Simulation summary

Compound, Case, Method, HOMO energy relative to the vacuum level on the atom's side [eV], "Absolute LUMO level on the vacuum scale, atom side [eV]"
"Zn/1H-MoS₂ free-standing monolayer with one S2 double vacancy, both S atoms of a column removed (one Zn atom)", "landing site, 79 atoms in the sheet supercell", r2SCAN+rVV10, -5.33, -4.60
Sr single atom + V_S(top) in free-standing 1T-SnS₂ monolayer, "adsorption from the upper side, 47 sheet atoms per supercell", HSE06+rVV10 on r2SCAN+rVV10 geometries, -5.34, -4.01
one Zn atom on a free-standing trigonal-prismatic (1H) MoSe₂ monolayer missing one Se atom from its upper face, "adsorption from the upper side, 80 sheet atoms per supercell", r2SCAN+rVV10, -5.22, -4.40
one Li atom on free-standing monolayer h-BN with a single N vacancy, "where it lands from above, in a periodic sheet of 71 atoms", HSE06+rVV10 on r2SCAN+rVV10 geometries, -3.87, -1.44
one Cr atom on free-standing single-layer 1H-MoS₂ with 3 vacant S columns around one ring, "landing site, 75 atoms in the sheet supercell", HSE06+rVV10 on r2SCAN+rVV10 geometries, -5.94, -5.04
"one Na atom on free-standing single-layer trigonal-prismatic (1H) MoS₂ with one top-face S vacancy, at 4% biaxial tensile strain", "adsorption from the upper side, 80 sheet atoms per supercell", HSE06+rVV10 on r2SCAN+rVV10 geometries, -5.73, -4.57
Fe (single atom) / free-standing 1L h-BN with tetravacancy (1 B + 3 adjacent atoms missing), "landing site, 68 atoms in the sheet supercell", HSE06+rVV10 on r2SCAN+rVV10 geometries, -3.86, -2.02
single Nb atom on freestanding pristine monolayer 1H-MoS₂, "landing site, 81 atoms in the sheet supercell", r2SCAN+rVV10, -4.54, -3.90
one Li atom on free-standing monolayer 1H-MoS2 with two neighbouring S vacancies in the upper face, "where it lands from above, in a periodic sheet of 79 atoms", r2SCAN+rVV10, -5.10, -4.61
one W atom on unsupported monolayer h-BN with one missing N atom, "adsorption from the upper side, 71 sheet atoms per supercell", HSE06+rVV10 on r2SCAN+rVV10 geometries, -4.76, -2.92
single Cu atom on freestanding 1T-PtSe₂ monolayer with two Se vacancies at nearest sites on opposite faces, "landing site, 46 atoms in the sheet supercell", HSE06+rVV10 on r2SCAN+rVV10 geometries, -5.46, -4.52
"lone nickel (Ni) atom on free-standing pristine monolayer 1H-MoS₂, lattice stretched 2% in both in-plane directions", "landing site, 81 atoms in the sheet supercell", HSE06+rVV10 on r2SCAN+rVV10 geometries, -6.06, -4.48
one Y atom on a free-standing trigonal-prismatic (1H) MoS₂ monolayer missing one S atom from its upper face, "adsorption from the upper side, 80 sheet atoms per supercell", r2SCAN+rVV10, -4.99, -4.46
"Nb/1H-WS₂ free-standing monolayer with one S2 double vacancy, both S atoms of a column removed (one Nb atom)", "landing site, 79 atoms in the sheet supercell", HSE06+rVV10 on r2SCAN+rVV10 geometries, -5.09, -3.89
one Rh atom on free-standing pristine monolayer 1T-PtS2, "where it lands, in a periodic sheet of 48 atoms", r2SCAN+rVV10, -5.12, -4.87
one Sr atom on free-standing monolayer h-BN with a four-atom hole (one N and its three neighbours) whose 6 rim atoms are replaced by O, "where it lands, in a periodic sheet of 68 atoms", r2SCAN+rVV10, -2.23, -1.67